Q: What does r2SCAN meta-GGA give for Cu4ZrSe4 (space group I-42m)?
A: The Frohlich constant for electrons is 0.222, the electron-polaron binding energy Eb is 5.6 meV, the polaron-renormalized electron effective mass is 0.48 m_0, the hole Fröhlich coupling constant is 0.337, the h⁺ polaron binding energy is 8.5 meV and the polaron-renormalized hole effective mass is 1.2 m_0.